{"formula": "Pt₂RhMg₃", "sg": "P3̄m1, no. 164", "case": "(101̄0) face, film thickness 11.4 Å", "xc": "PBEsol", "theoretical VBM–CBM gap [eV]": 0.00}
{"formula": "BaSrCdPBi", "sg": "Cmc2₁, no. 36", "case": "(1 0 0) face, film thickness 6.9 Å", "xc": "BEEF-vdW", "remark": "doubtful: the gap is so narrow that the bands may be crossed or inverted", "theoretical smallest valence-to-conduction band gap at the same k-point [eV]": 0.135}
{"formula": "Rh₆IrSc", "sg": "Fm3̄m, no. 225", "case": "substitutional lutetium impurity at the scandium site (LuSc), 1-in-4 replacement", "xc": "rMS-RPBEl", "density of electronic states g(E) within roughly 0.4 eV on either side of the Fermi level [states/eV per atom]": 0.871}
{"formula": "Ir7Cu", "sg": "Fm-3m", "case": "neutral Ir-on-Cu antisite, 32-atom cell, Ir-rich", "xc": "r²SCAN+SOC", "energy of formation [eV]": -0.21}
{"formula": "Pt₃HfSe₈", "sg": "C2/m, no. 12", "case": "free-standing 2D crystal, 2L", "xc": "r2SCAN", "CBM depth below vacuum [eV]": 4.81}
{"formula": "Ti3Co2Cu3", "sg": "P-62m", "xc": "SevenNet-l3i5 (machine-learned potential)", "remark": "doubtful: it relaxed to a cell whose proportions differ from the given one's by over 8%", "volume per atom [Å³ per atom]": 13.6}
{"formula": "Nb₄B₂SnAs", "sg": "P6̄m2, no. 187", "case": "(112̄0) face, film thickness 8.3 Å", "xc": "HSE06", "density of electronic states g(E) within roughly 0.2 eV on either side of the Fermi level [states/eV per atom]": 0.419}
{"formula": "Zn₅AuNi₆", "sg": "P2/m, no. 10", "xc": "r2SCAN", "minimum distance between any two atoms [Å]": 2.445}
{"formula": "Ta14MoW", "sg": "Cmmm", "xc": "r2SCAN", "density ρ [g/cc]": 16.41, "average nearest-neighbor distance [Å]": 2.823, "lattice parameter along the a axis [Å]": 6.585, "lattice parameter b [Å]": 13.17, "c [Å]": 6.563, "mean nearest-neighbour (NN) distance of molybdenum for a coordination number of 8 [Å]": 2.799}
{"formula": "Ag₈Ge", "sg": "I4/mmm, no. 139", "case": "(1 0 0) face, film thickness 8.6 Å", "xc": "HSE06", "work function φ [eV]": 4.17}
{"formula": "W2Mo3Se10", "case": "S substituting for Se (site 2 of 5) in a sheet, 1 in 20", "xc": "PBEsol", "remark": "doubtful", "E_vac − E_VBM [eV]": 5.32}
{"formula": "TiSiNbGe3", "sg": "C2", "case": "(100) surface, 8.6 Å film", "xc": "rVV10", "remark": "doubtful: it includes the strain energy of another functional's geometry", "specific surface energy [J m-2]": 1.47}
{"formula": "In₅Rh", "sg": "Pmma, no. 51", "case": "substitutional tin impurity at the indium site (SnIn) (site 1 of 4), 1-in-20 replacement", "xc": "HSE06", "density of electronic states g(E) within roughly 0.4 eV on either side of the Fermi level [states/eV per atom]": 0.285}
{"formula": "Al₄Ru₅Mn", "sg": "P4/mmm, no. 123", "xc": "PBEsol", "heat of formation [eV/atom]": -0.51}
{"formula": "Al₆Au₃Sr₂", "sg": "P6̄2m, no. 189", "case": "(101̄0) face, film thickness 20.6 Å", "xc": "vdW-DF2", "work function φ [eV]": 2.76}
{"formula": "CuIrCa₂N", "sg": "P4/mmm, no. 123", "case": "substitutional ruthenium impurity at the iridium site (RuIr), 1-in-6 replacement", "xc": "SevenNet-l3i5 (machine-learned potential)", "substitution energy [eV]": 0.34}
{"formula": "TaLaCa₂O₆", "sg": "C2/m, no. 12", "xc": "PBEsol", "aggregate shear-wave velocity VS [km s⁻¹]": 2.989, "Debye temperature derived from elastic moduli [K]": 413.4}
{"formula": "ZnYGe", "sg": "P6₃/mmc, no. 194", "case": "substitutional gallium impurity at the zinc site (GaZn), 1-in-12 replacement", "xc": "HSE03", "density of electronic states g(E) within roughly 0.4 eV on either side of the Fermi level [states/eV per atom]": 0.222}
{"formula": "Ge3Se2Te", "sg": "P21/m", "case": "(010) surface, 4.0 Å film", "xc": "r2SCAN", "E_vac − E_VBM [eV]": 5.28}
{"formula": "Ga₉Ir₂", "sg": "Pc, no. 7", "xc": "r²SCAN+SOC", "density of electronic states g(E) within roughly 0.4 eV on either side of the Fermi level [states/eV per atom]": 0.207}
{"formula": "AlRu₄Sc₂Mg", "sg": "P4/mmm, no. 123", "case": "substitutional tin impurity at the aluminum site (SnAl), 1-in-4 replacement", "xc": "r²SCAN+SOC", "density of electronic states g(E) within roughly 0.4 eV on either side of the Fermi level [states/eV per atom]": 0.956}
{"formula": "Al₂CrV₃C₂", "sg": "P3m1, no. 156", "xc": "SevenNet-l3i5 (machine-learned potential)", "stiffness matrix element C44 [GPa]": 64.04, "Poisson's ratio (Voigt–Reuss–Hill average)": 0.329, "polycrystalline longitudinal sound velocity [km s⁻¹]": 7.138, "aggregate shear-wave velocity VS [km s⁻¹]": 3.605, "Debye temperature derived from elastic moduli [K]": 527.7}
{"formula": "Sc3O", "sg": "R-3c", "xc": "HSE06", "remark": "doubtful: it includes the strain energy of another functional's geometry", "heat of formation [eV/atom]": -1.50}
{"formula": "ordered InP₀.₇₅As₀.₂₅", "sg": "P3m1, no. 156", "case": "neutral interstitial indium (Inᵢ), 32-atom supercell, referenced to the pure elements", "xc": "PBEsol", "remark": "doubtful", "energy of formation [eV]": 2.25}